DFT results

According to DFT (r2SCAN), an O atom (bonded to 3 In; to 3 In and 1 Zn without the defect; 3.89 Å from the defect) at interstitial H (charge -1; as a hydroxyl; nearest metals Zn at 2.4 Å, Zn at 2.5 Å, Ga at 2.5 Å, Ga at 2.5 Å and In at 2.8 Å) in amorphous InGaZnO4 (remark: not checked against measurements; a learned potential made the glass; metals trap two of the electrons, and in HSE06 such forms are almost never as stable as charge +1; without the cell's charged background, about 0.2 eV higher per unit of positive charge; with the core hole its sign may differ) has an initial-state O 1s binding-energy shift (relative to its element's mean in the defect-free film) of -0.55 eV and an initial-state O 1s binding-energy shift (relative to the same atom without the defect) of -0.23 eV.